DFT results

formula, symmetry, system, theory, remark, result
quartz (SiO₂), P3₂21, "Na-Sn pair (Naᵢ–Sn_Si), charge 0, spin 1/2, about C1 symmetry, nucleus: O with 1 Si at 1.60 Å, 1 Sn at 2.05 Å and 1 Na at 2.42 Å, 2.05 Å from the atom with the most spin", hybrid DFT (HSE06), -, net p spin on the atom (in its PAW sphere) 0.135 electrons
baddeleyite-type HfO₂, -, "Nb-In pair (Nb_Hf–In_Hf), charge 0, atom: In with 7 O at 2.09 to 2.35 Å, part of the defect", HSE06 ΔSCF on r2SCAN geometries, "such values missed their lab check, which had only other elements", core-level In 3d binding-energy shift (relative to In on Hf's site at charge -1) 0.30 eV
AlN(101̄0) (clean surface), -, "surface Al atom (bonded to 3 N, and to N of the adsorbate; 0.2 Å above the adsorbate-free surface's top heavy atom) beside the adsorbed product of the step SiH3(NiPr2) → SiH3* + NiPr2*, surface concentration Γ = 1.08 nm⁻²", PBEsol ΔSCF on r2SCAN+rVV10 geometries, "its lab check passed, but had no case like this; its calibration, in a metal, may not carry over; the product may have lower forms", "core-level Al 2p3/2 binding energy (from the vacuum level of the adsorbate-free surface, calibrated to one measured line) 78.14 eV"
GaP, F4̄3m, "substitutional As on the Ga site at the Ga core of a Lomer dislocation, Burgers vector 1/2⟨110⟩, line along ⟨110⟩, glide plane (001), core structure: 5/7 ring, one defect per 15.4 Å of line", DFT (r2SCAN), "this method missed its lab check in Si; includes the potential of a charged line, which depends on the cell; the crystal between the cell's cores is strongly sheared", "binding energy to the dislocation (positive if they attract, Fermi level at mid-gap, charge +2 at the core and +1 in the bulk) 1.96 eV; binding energy to the dislocation (positive if they attract, charge +2) 2.45 eV; binding energy to the dislocation (positive if they attract, charge +1) 1.29 eV"
Ir(EtCp)(chd) adsorbed on Ir(111) precovered with 5.6 CO per nm², -, "1.61 nm² cell, chd: 1,3-cyclohexadiene", r2SCAN+rVV10//rev-vdW-DF2, the same calculation in rev-vdW-DF2 missed its lab check on clean surfaces, adsorption energy (negative if bound) -1.55 eV; change in adsorption energy from the clean surface (positive if weaker) 0.17 eV
the reaction Ru(hfac)2(CO)2* → Ru(hfac)2(CO)* + CO* on Ru(0001) precovered with 15.7 Zn per nm², -, "1.59 nm² cell, hfac: hexafluoroacetylacetonate", r2SCAN+rVV10//rev-vdW-DF2, the same calculation in rev-vdW-DF2 missed its lab check on clean surfaces' barriers, activation barrier from the adsorbed reactant 1.64 eV; energy of the transition state relative to the gas-phase reactant 1.00 eV
amorphous Ga-Zn-O with Ga:Zn = 2:1, -, "H atom (of a hydroxyl; nearest O at 1.008 and 1.56 Å; its O has Ga at 1.92 Å (which has 4 O), Zn at 2.05 Å (3 O), Zn at 2.28 Å (5 O)) at interstitial H (charge -1; as a hydroxyl; nearest metals Ga at 2.3 Å, Zn at 2.4 Å, Ga at 2.5 Å, Ga at 2.5 Å and Zn at 2.7 Å)", DFT (r2SCAN), "such values missed their lab check, which had only other elements; a learned potential made the glass; metals trap two of the electrons; includes a lasting rearrangement of the glass", quadrupole coupling C_Q of ²H 0.170 MHz; field-gradient asymmetry η 0.12
two-HF pathway for Si–N cleavage of the silicon nitride model cluster Si(NH₂)₂(OH)-NH₂ in water, -, "associative reaction path, 1 M etchant as a preformed complex, 3 added explicit waters", B3LYP-D4/C-PCM, this method missed its lab check; ωB97M-V's Si-N barriers are far below those from measured etch rates, Gibbs energy rise at 25 °C (between the two points that set ωB97M-V's barrier) 36.7 kJ/mol
amorphous In-Ga-Zn oxide (In:Ga:Zn = 2:3:1), -, "O atom (bonded to 1 In and 2 Ga; 3.38 Å from the defect) at interstitial H (charge +1; as a hydroxyl; nearest metals Ga at 2.4 Å, In at 2.5 Å, Ga at 2.5 Å, Ga at 2.8 Å and Ga at 3.0 Å)", DFT (r2SCAN), such values missed their lab check; a learned potential made the glass; includes a lasting rearrangement of the glass, quadrupole coupling C_Q of ¹⁷O 4.66 MHz; field-gradient asymmetry η 0.37
substitutional Mo–V_Ni pair diffusion along the Σ3 (111)[11̄0] symmetric tilt grain boundary in CsCl-type NiAl, -, -, DFT-PBEsol, not checked against measurements, segregation energy from the same defect in bulk NiAl (negative if bound) -0.57 eV
the reaction Al(C2H5)3* → Al(C2H5)2* + C2H5* on Al/Rh-terminated RhAl(110) precovered with 15.8 Al per nm², -, 1.01 nm² cell, RPBE//rev-vdW-DF2, the surface itself rearranges; the top lies below the separated reactants or products, "activation barrier from the adsorbed reactant -0.03 eV; energy of the transition state relative to the gas-phase reactant -0.18 eV; energy of the transition state less that on the clean surface, both relative to the gas -0.38 eV"
amorphous Ga-Zn-O with Ga:Zn = 1:2, -, "O atom (bonded to 2 Ga and 2 Zn at 1.87 to 2.13 Å), defect-free, melt-quenched sample 4", HSE06 on r2SCAN geometries, such values missed their lab check; a learned potential made the glass, quadrupole coupling C_Q of ¹⁷O -1.45 MHz
amorphous InGaZnO₄ generated with a cooling rate of 3 K/ps, -, "In atom (bonded to 6 O; 3.61 Å from the defect) at an O vacancy holding two H (charge 0; as two H on metals; the missing O was bonded to 2 In and 2 Zn; nearest metals In at 2.0 Å, Zn at 2.0 Å, Zn at 2.2 Å, In at 2.7 Å and Ga at 3.3 Å)", HSE06 on r2SCAN geometries, "such values missed their lab check, which had only other elements; a learned potential made the glass", quadrupole coupling C_Q of ¹¹⁵In -90 MHz
model 3 of an F-containing O vacancy near the interface of SiO₂ on Si(001), -, "depth in a-SiO₂ = 5.6 Å, relative to interface 1", HISS, one site in one model; shallow levels aren't counted, stable charge with the Fermi level at the VBM of Si 1 e; stable charge with the Fermi level at the CBM of Si 0.00 e
bare germanium (001) surface with a 2×1 reconstruction, -, "band of the bend of GeH bonded to B and two Ge (mixed with the rock of BH2 bonded to two Ge; the higher in wavenumber of 2 such; one mode per cell) at the reacting site after the step BH3(g) → BH2* + H* (at the two atoms of one dimer (bare Ge and bare Ge)), cell area 2.6 nm²", rev-vdW-DF2, "other bonds also changed, which the equation doesn't show; the product may have lower forms", harmonic wavenumber 514 cm-1
wurtzite GaN, P6₃mc, "F-Ca pair (Fᵢ–Ca_Ga), charge -2, Cs symmetry, local vibrational mode: the 3rd highest of 8 found about its light atoms, mostly of atoms other than the defect's F", DFT (r2SCAN), further local modes may be missing, "share of the mode's kinetic energy (on an N 2.33 Å from the defect's F, the higher in share of 2 such) 0.39; share of the mode's kinetic energy (on an N 2.33 Å from the defect's F, the lower in share of 2 such) 0.39; share of the mode's kinetic energy (on the defect's F) 0.06"
4H-SiC, P63mc, "Tc on Si's site, 4H polytype, charge 0, spin 1/2, on the quasi-cubic site of Si, about C1 symmetry, nucleus: Si with 4 C at 1.87 to 1.89 Å, 3.1 Å from the atom with the most spin", hybrid DFT (HSE06), -, net spin on the atom (in its Voronoi cell) 0.009 electrons; net s spin on the atom (in its PAW sphere) 0.002 electrons; net p spin on the atom (in its PAW sphere) 0.005 electrons
free-standing (001) slab of tetragonal (P42/nmc) Hf₀.₅Zr₀.₅O₂ with 6 cation layers, -, "indexing cell 3.6 × 3.6 × 5.2 Å, Hf–Zr alternating-plane order, in-plane strain relaxed, as-cut areas, bare faces", one-shot HSE06 on r2SCAN+rVV10 orbitals and geometries, "not checked against measurements; the film left that phase as it relaxed, and what it became depends on the search", "excess energy per surface area (mean of both faces, relative to the crystal) 0.629 J/m²; energy relative to the bulk monoclinic (P21/c) phase 293.2 meV per cation"
the aqueous cleavage of the Si-Ge bond of Si(GeH3)2(OH)-GeH3 (a cluster model of SiGe) by water (helped by H3PO4), -, "3 further explicit waters, etchant at 1 mol/L, an alternative to the lowest path found, associative path", ωB97M-V/SMD//B3LYP-D4, this method missed its lab check; ωB97M-V's barriers for Ge and SiGe are far above those from measured etch rates, Gibbs energy barrier at 25 °C (largest rise from the reactants or any minimum reached first) 101.7 kJ/mol
zinc-blende ZnSe, -, "Si-for-Zn substitution (Si_Zn), q = +2, n_def = 1 × 10²⁰ cm⁻³, no scattering by free carriers", HSE06 (partly with r2SCAN force constants) + T-matrix and Boltzmann transport, the same calculation in r2SCAN missed its lab check on dopants that give free carriers; the defect's scattering is probably a little low, reduction of the lattice thermal conductivity at 300 K 28 %; added thermal resistivity at 300 K 22 m K/kW
adsorbate-free β-Si₃N₄(0001) surface, -, "band of the antisymmetric Si-N stretch of N bonded to three Si (mixed with the skeletal bend at Si bonded to three C and N; the higher in wavenumber of 2 such; one mode per cell) at the reacting site after the step SiMe3(NMe2) → SiMe3* + NMe2*, cell area 1.5 nm²", r2SCAN+rVV10, such values missed their lab check in r2SCAN+rVV10; the product may have lower forms, harmonic wavenumber 928 cm-1; harmonic wavenumber with D in place of H 927 cm-1
bare (111) slab of bixbyite-phase In₂O₃, -, "Cl atom (in Cl3Si; bonded to Si; Cl-Si 2.10 Å) of reacted SiCl4 (split into Cl3Si (on O) and Cl (on In)), surface concentration Γ = 0.56 nm⁻²", r2SCAN on r2SCAN+rVV10 geometries, other products may be lower, "Bader charge of Cl (ground state) -0.75 e; Bader charge of Cl (with the core hole, counting its charge) -0.01 e; adsorbate's gain of Bader electrons with the core hole (which overstates the charge transfer) 0.15"
amorphous Ga2O3, -, "O atom (bonded to 3 Ga at 1.81 to 1.99 Å), defect-free, quenched sample 7", HSE06 on r2SCAN geometries, such values missed their lab check; a learned potential made the glass, quadrupole coupling C_Q of ¹⁷O 4.81 MHz
OH/Si(111) at 1 ML coverage (one OH on every topmost Si), -, "etch step (*Si)3Si(OH) + HCl(g) → (*Si)2SiCl(OH) + *SiH (HCl breaking the Si-Si back bond), 1.15 nm² surface cell", HSE06-D3(BJ)//r2SCAN+rVV10 with a ωB97M-V cluster correction, not checked against measurements; a proton is already shared or passed in the adsorbed state, adsorption energy before reaction (negative if bound) -0.38 eV